{"formula": "triclinic Cu4OF6", "sg": "P1", "xc": "DFT-r2SCAN", "electron density of states mass [m_e]": 8.4, "effective density of conduction states at 300 K [per cm³]": 6.1e+20, "distance to the next conduction band of its spin [eV]": 0.13, "distance to the conduction bottom of the other spin [eV]": 0.13, "hole mass [m_e]": 17, "hole density of states mass [m_e]": 11}
{"formula": "Gd5Ru2O12", "sg": "C2/m", "xc": "DFT-HSE06", "computed least direct gap [eV]": 2.11}